Computed values

formula & space group & system & functional & remark & result \\
\hline
CoCu5Al4 & C2/m, no. 12 & neutral antisite cobalt on the copper sublattice (CoCu) (next to 5 Al, 2 Co and 4 Cu), simulation box of 30 atoms & r²SCAN & - & mean outward shift of the defect site's first shell of neighbours -0.024 Å; largest shift of a host atom 0.125 Å \\
NaYCo4O8 & F-43m, no. 216 & neutral cobalt vacancy defect (VCo), simulation box of 28 atoms & GGA-PBEsol & - & mean outward shift of the defect site's first shell of neighbours 0.287 Å \\
ZrNiInSe3 & Cmcm, no. 63 & neutral antisite nickel on the zirconium sublattice (NiZr), simulation box of 36 atoms & r²SCAN & - & mean outward shift of the defect site's first shell of neighbours -0.162 Å; largest shift of a host atom 0.192 Å \\
Fe4Pt3Ni5 & P4/mmm & neutral Ni vacancy (next to 4 Fe, 4 Ni and 4 Pt), 48-atom cell & r²SCAN & - & mean outward shift of the defect site's first shell of neighbours -0.014 Å; largest shift of a host atom 0.074 Å \\
Sc6Rh5Ge & Immm & neutral Rh vacancy (site 1 of 3), 24-atom cell & r²SCAN & - & mean outward shift of the defect site's first shell of neighbours -0.025 Å; largest shift of a host atom 0.096 Å \\
Mn2Sb2O7 & Fd-3m & neutral Sb-on-Mn antisite, 44-atom cell & GGA-PBEsol & not the ground state & mean outward shift of the defect site's first shell of neighbours 0.105 Å; largest shift of a host atom 0.116 Å \\
AgCuFe2O4 & P-6m2, no. 187 & neutral antisite copper on the iron sublattice (CuFe), simulation box of 32 atoms & r²SCAN & doubtful & mean outward shift of the defect site's first shell of neighbours -0.011 Å; largest shift of a host atom 0.022 Å \\
CaLaPTe & R3m, no. 160 & neutral lanthanum vacancy defect (VLa), simulation box of 28 atoms & r²SCAN & - & mean outward shift of the defect site's first shell of neighbours 0.068 Å; largest shift of a host atom 0.150 Å \\
Mg6InGa5 & C2/m & neutral Ga vacancy (site 3 of 3), 24-atom cell & r²SCAN & - & mean outward shift of the defect site's first shell of neighbours -0.001 Å; largest shift of a host atom 0.217 Å \\
Ga6P5Sb & P3m1, no. 156 & neutral antimony vacancy defect (VSb), simulation box of 48 atoms & r²SCAN & - & mean outward shift of the defect site's first shell of neighbours -0.351 Å; largest shift of a host atom 0.640 Å \\
LaScAl2 & Fm-3m & neutral Sc-on-La antisite, 64-atom cell & r²SCAN & - & mean outward shift of the defect site's first shell of neighbours -0.202 Å; largest shift of a host atom 0.202 Å \\
TiCu3S4 & I-42m, no. 121 & neutral copper vacancy defect (VCu) (site 1 of 2), simulation box of 32 atoms & r²SCAN & - & mean outward shift of the defect site's first shell of neighbours 0.018 Å; largest shift of a host atom 0.042 Å \\
CrZrCN & R3m, no. 160 & neutral zirconium vacancy defect (VZr), simulation box of 28 atoms & r²SCAN & not the ground state & mean outward shift of the defect site's first shell of neighbours 0.115 Å; largest shift of a host atom 0.195 Å \\
Hg3ZnSe4 & I-42m, no. 121 & neutral selenium vacancy defect (VSe), simulation box of 32 atoms & r²SCAN & - & mean outward shift of the defect site's first shell of neighbours -0.179 Å; largest shift of a host atom 2.000 Å \\
Sr2NbO4 & I4/mmm, no. 139 & neutral niobium vacancy defect (VNb), simulation box of 35 atoms & r²SCAN & - & mean outward shift of the defect site's first shell of neighbours 0.160 Å; largest shift of a host atom 0.329 Å \\
Pd6NiAg & P4/mmm, no. 123 & neutral antisite palladium on the silver sublattice (PdAg), simulation box of 32 atoms & r²SCAN & - & mean outward shift of the defect site's first shell of neighbours -0.016 Å; largest shift of a host atom 0.023 Å \\
IrAgCu2Al4 & P3m1, no. 156 & neutral antisite aluminum on the copper sublattice (AlCu) (13-fold site), simulation box of 32 atoms & r²SCAN & - & mean outward shift of the defect site's first shell of neighbours 0.029 Å; largest shift of a host atom 0.062 Å \\
Ti3WCo2 & P4/mmm, no. 123 & neutral titanium vacancy defect (VTi) (14-fold site), simulation box of 24 atoms & r²SCAN & - & mean outward shift of the defect site's first shell of neighbours -0.015 Å; largest shift of a host atom 0.217 Å \\
Au5Zn4Ge & P4/mmm, no. 123 & neutral antisite gold on the zinc sublattice (AuZn) (next to 8 Au, 1 Ge and 5 Zn), simulation box of 40 atoms & r²SCAN & - & mean outward shift of the defect site's first shell of neighbours 0.051 Å; largest shift of a host atom 0.152 Å \\
NbRhPtPd & I-4m2, no. 119 & neutral antisite rhodium on the niobium sublattice (RhNb), simulation box of 32 atoms & r²SCAN & - & mean outward shift of the defect site's first shell of neighbours -0.001 Å; largest shift of a host atom 0.015 Å \\
Nb2Mo2S7Se & P3m1, no. 156 & neutral sulfur vacancy defect (VS) (site 7 of 7), simulation box of 36 atoms & r2SCAN+D3(BJ) & - & mean outward shift of the defect site's first shell of neighbours 0.098 Å; largest shift of a host atom 0.124 Å \\
Hg3Zn5S6Se2 & P3m1, no. 156 & neutral mercury vacancy defect (VHg) (site 1 of 3), simulation box of 48 atoms & r²SCAN & - & mean outward shift of the defect site's first shell of neighbours -0.243 Å; largest shift of a host atom 0.268 Å \\
In3Al2P3As2 & Imm2, no. 44 & neutral aluminum vacancy defect (VAl) (next to 2 As and 2 P), simulation box of 30 atoms & r²SCAN & - & mean outward shift of the defect site's first shell of neighbours -0.081 Å; largest shift of a host atom 0.215 Å \\
Tl2SeI4 & I4/mmm, no. 139 & neutral thallium vacancy defect (VTl), simulation box of 28 atoms & r²SCAN & - & mean outward shift of the defect site's first shell of neighbours 0.018 Å; largest shift of a host atom 0.079 Å \\